Simulation summary

Task: estimate the r²SCAN result for W2NiPt in Pmm2.
Answer: formation energy -0.05 eV/atom

Q: What does PBE+U give for GdO6Sr2Ta in P21/c, no. 14?
A: The formation energy is -3.56 eV/atom.

Task: estimate the SevenNet-l3i5 (machine-learned potential) result for YPtGa3 in I-4m2.
Answer: formation energy -0.69 eV/atom

Q: What does GGA-PBE give for Al5FeMgNi3 in P3m1, no. 156?
A: The formation energy is -0.39 eV/atom.